Simulation summary

We ran PET-OMat-S (machine-learned potential) on Au2 Pd1 Sn4 (R3̄m, no. 166) and found that its E_form is -0.25 eV per atom. When Nb1 Pd8 W1 (P4/m, no. 83) is calculated with r²SCAN, the E_form is -0.23 eV per atom. When ordered Hf₀.₅Ti₂.₅Ge₂ (P4/m, no. 83) is calculated with PET-OMat-S (machine-learned potential) (remark: without LO-TO splitting), the maximum zone-center phonon frequency (no LO-TO splitting) is 297 cm-1. When As3 K1 Mg4 (P4/mmm, no. 123) is calculated with r²SCAN, the conduction-band effective mass is 0.40 m_0.